{"formula": "BaTi(PO₄)₂", "sg": "C2/c, monoclinic", "xc": "an optimally tuned hybrid (PBE-based)", "tuned share of exact exchange at short range [%]": 35.5, "spread of the Wannier function that it's tuned on [Å²]": 1.04}
{"formula": "scheelite-type CsReO₄", "xc": "an optimally tuned hybrid (PBE-based)", "tuned share of exact exchange at short range [%]": 28.8, "spread of the Wannier function that it's tuned on [Å²]": 3.19}
{"formula": "CuP₂", "sg": "P2₁/c, monoclinic", "xc": "an optimally tuned hybrid (PBE-based)", "tuned share of exact exchange at short range [%]": 18.3, "spread of the Wannier function that it's tuned on [Å²]": 2.14}
{"formula": "Bi₄Ta₂O₁₁", "sg": "P1̄, triclinic", "xc": "an optimally tuned hybrid (PBE-based)", "tuned share of exact exchange at short range [%]": 22.0, "spread of the Wannier function that it's tuned on [Å²]": 1.15}
{"formula": "In₄AsP₃", "sg": "Amm2, orthorhombic", "xc": "an optimally tuned hybrid (PBE-based)", "tuned share of exact exchange at short range [%]": 22.3, "spread of the Wannier function that it's tuned on [Å²]": 3.56}
{"formula": "Li₃SbS₄", "sg": "Pmn2₁, orthorhombic", "xc": "an optimally tuned hybrid (PBE-based)", "tuned share of exact exchange at short range [%]": 34.7, "spread of the Wannier function that it's tuned on [Å²]": 3.51}
{"formula": "BeSiAsP", "sg": "Cc, monoclinic", "xc": "an optimally tuned hybrid (PBE-based)", "tuned share of exact exchange at short range [%]": 26.6, "spread of the Wannier function that it's tuned on [Å²]": 3.03}
{"formula": "Cd₃Te₂Se", "sg": "Cc, monoclinic", "xc": "an optimally tuned hybrid (PBE-based)", "tuned share of exact exchange at short range [%]": 35.1, "spread of the Wannier function that it's tuned on [Å²]": 3.38}
{"formula": "Ag₂TeO₃", "sg": "P2₁/c, monoclinic", "xc": "an optimally tuned hybrid (PBE-based)", "tuned share of exact exchange at short range [%]": 41.3, "spread of the Wannier function that it's tuned on [Å²]": 0.77}
{"formula": "CdInSbTe", "sg": "R3m, rhombohedral", "xc": "an optimally tuned hybrid (PBE-based)", "tuned share of exact exchange at short range [%]": 25.3, "spread of the Wannier function that it's tuned on [Å²]": 4.64}
{"formula": "ZnBeTe₂", "sg": "I4̄2d, tetragonal", "xc": "an optimally tuned hybrid (PBE-based)", "tuned share of exact exchange at short range [%]": 34.8, "spread of the Wannier function that it's tuned on [Å²]": 3.48}
{"formula": "Sr(SH)I", "sg": "P63mc", "xc": "an optimally tuned hybrid (PBE-based)", "tuned share of exact exchange at short range [%]": 47.7, "spread of the Wannier function that it's tuned on [Å²]": 2.93}
{"formula": "Cu₂ZnSiSeS₃", "sg": "Cm, monoclinic", "xc": "an optimally tuned hybrid (PBE-based)", "tuned share of exact exchange at short range [%]": 26.3, "spread of the Wannier function that it's tuned on [Å²]": 0.72}
{"formula": "CdZnSeS", "sg": "R3m", "xc": "an optimally tuned hybrid (PBE-based)", "tuned share of exact exchange at short range [%]": 33.8, "spread of the Wannier function that it's tuned on [Å²]": 2.95}